First-principles data

Task: estimate the HSE06@PBE result for HfZrO4(100) (I-4m2) (8.0 Å thick film).
Answer: computed smallest direct gap 6.221 eV

Q: What does Tersoff (force field) give for Si7Ge (P-43m)?
A: The shear modulus (Hill average) is 53.00 GPa, the Young's modulus (Hill average) is 134.0 GPa, the energy of mixing from Si and Ge in the Fd-3m structure is 3.062 meV/atom, the Poisson's ratio (Hill average) is 0.264, the Vickers hardness (empirical estimate) is 8.002 GPa and the longitudinal speed of sound in a polycrystal is 7.759 km/s.

Q: What does HSEsol give for the (010) surface of AgBiS (Pnma) (6.6 Å film)?
A: The computed band gap is 1.07 eV.

Q: What does GGA-PBEsol give for NaLi3Cl4 (Pm-3m)?
A: The volume is 18.0 Å³/atom.

Q: What does rev-vdW-DF2 give for a neutral interstitial fluorine atom (F_i) in WMoSeTe3 (P3m1) (24-atom supercell)?
A: The largest shift of a host atom is 0.396 Å.

Q: What does GGA-PBE give for V substituting for Si (next to 4 C) in SiC (Amm2) (under +3% of biaxial strain in the (001) plane (on the ordered crystal's own axes), 1 in 16)?
A: The computed widest gap near the Fermi level is 0.391 eV and the computed gap between filled and empty levels is 0.391 eV.
In the lab, undoped SiC (phase not stated) shows a band gap of 2.3 eV (298 K, one of two polymorphs).

Task: estimate the SevenNet-0 (machine-learned potential) result for IrO2(001) (P42/mnm) (6.3 Å thick film).
Answer: surface energy 1.51 J/m2

Task: estimate the MS2 result for TaSi4C5 (P3m1).
Answer: density of states within about 0.4 eV of the Fermi level 0.208 states/eV per atom

Task: estimate the r2SCANh result for a neutral Mo vacancy (site 3 of 3) in WMo3S8 (Pmm2) (24-atom cell) (remark: doubtful: the moment doesn't fit the electron count, so bands are partly filled on this k-mesh).
Answer: computed gap between filled and empty levels 0.000 eV, net spin moment of the cell 1.5 μB and largest spin moment on one atom 0.151 μB

Task: estimate the GGA-PBE result for a neutral Hf vacancy in HfTaN2 (P-6m2) (36-atom cell).
Answer: density of states within about 0.4 eV of the Fermi level 0.289 states/eV per atom

Task: estimate the LDA result for the (100) surface of Nb2MoN3 (Cmcm) (4.4 Å film).
Answer: surface energy 3.02 J/m2

Task: estimate the BLYP result for the (100) surface of LaTe2 (Pma2) (15.8 Å film).
Answer: work function 4.12 eV

Q: What does GGA-PBE give for Mg2Zn2Sn3GeO12 (R3)?
A: The density is 5.827 g/cm³, the mean distance to the nearest neighbour is 2.018 Å, the lattice constant a is 5.271 Å, the lattice constant c is 28.43 Å, the mean distance from Sn to its 6 nearest neighbours is 2.101 Å and the mean distance from Ge to its 6 nearest neighbours is 1.963 Å.

Q: What does GGA-PBEsol give for tetragonal BaTiO3 (P4mm)?
A: The mean electronic relative permittivity is 5.877 and the long-wavelength refractive index (mean over directions) is 2.424.
In experiments on it, the electronic permittivity is 5.76 (square of refractive index) and the refractive index is 2.4 (perovskite).

Task: estimate the GGA-PBE result for the (100) surface of LiFeP (P4/nmm) (3.7 Å film) (remark: doubtful).
Answer: mean distance to the nearest neighbour 2.279 Å, distance between the film's outermost nuclei 1.872 Å and shortest distance between two atoms 2.144 Å

Task: estimate the GGA-PBEsol result for a film, in (110) orientation, of MnCoAl2 (~8 Å thick, outermost Al replaced by In).
Answer: density of states within about 0.2 eV of the Fermi level 0.813 states/eV per atom, spin polarisation near the Fermi level -25.45 % and largest spin moment on one atom 2.570 μB

Q: What does GGA-PBE give for oxygen incorporated on the phosphorus sublattice (O_P) in Ca2P (R-3m) (8.33% O doping, -1% biaxial strain in the (0001) plane)?
A: The density of states within about 0.4 eV of the Fermi level is 0.496 states/eV per atom.

Q: What does HSE give for a sheet of GeBi2Te4 (R-3m) (2 layers)?
A: The computed smallest direct gap is 0.980 eV.
In experiments on bulk GeBi2Te4 (R-3m), the band gap is 0.18 eV.

Q: What does BLYP give for a neutral yttrium vacancy (V_Y) in YRu2Si2 (I4/mmm) (25-atom supercell)?
A: The density of states within about 0.4 eV of the Fermi level is 0.509 states/eV per atom.

Task: estimate the EAM (force field) result for FeCu4Al5(010) (C2/m) (6.0 Å thick film).
Answer: surface energy 1.15 J/m2

Q: What does r2SCAN+rVV10 give for GaAlNAs(11-20) (R3m) (7.1 Å thick film)?
A: The ionization potential is 5.09 eV.

Q: What does LDA give for the (100) surface of Mg3ZnO4 (I4/mmm) (10.7 Å film) (remark: doubtful: it includes the strain energy of another functional's geometry)?
A: The surface energy is 1.35 J/m2.

Q: What does HSE03 give for NbTiO4 (I-4m2)?
A: The computed band gap is 0.00 eV.

Q: What does GGA-PBE give for Si5Ge3 (P-43m) (remark: doubtful)?
A: The energy of mixing from Ge and Si in the Fd-3m structure is 19.87 meV/atom.

Task: estimate the HSE result for ZnSnN2 (P3m1).
Answer: computed band gap 0.00 eV

Q: What does GGA-PBEsol give for germanium incorporated on the aluminum sublattice (Ge_Al) (site 2 of 2) in Al2B3N5 (R3m) (on 1 of 8 sublattice sites) (remark: doubtful: the moment doesn't fit the electron count, so bands are partly filled on this k-mesh)?
A: The net spin moment of the cell is 0.610 μB and the largest spin moment on one atom is 0.010 μB.

Task: estimate the r²SCAN result for sulfur incorporated on the nitrogen sublattice (S_N) in Ta2NbN3 (P-6) (on 1 of 18 sublattice sites) (remark: doubtful: it includes the strain energy of another functional's geometry).
Answer: substitution energy 3.59 eV

Q: What does PBE+D3(BJ) give for a 2D form of MoReS4 (Pm) (number of layers: 2)?
A: The density of states within about 0.2 eV of the Fermi level is 0.480 states/eV per atom.

Q: What does GGA-PBE give for WGeSi(100) (I4mm) (6.6 Å thick film)?
A: The mean distance to the nearest neighbour is 2.592 Å, the distance between the film's outermost nuclei is 5.219 Å and the shortest distance between two atoms is 2.538 Å.

Q: What does GGA-PBEsol give for a neutral interstitial hydrogen atom (H_i) in VIr3 (Pm-3m) (32-atom supercell)?
A: The density of states within about 0.4 eV of the Fermi level is 0.657 states/eV per atom.

Q: What does r2SCAN+D3(BJ) give for ZrSn3S8 (P2/m)?
A: The hole mass (harmonic mean over directions) is 0.642 m_e.

Task: estimate the GGA-PBE result for a neutral Li interstitial in calcite-type GaBO3 (R-3c) (40-atom cell).
Answer: largest shift of a host atom 0.384 Å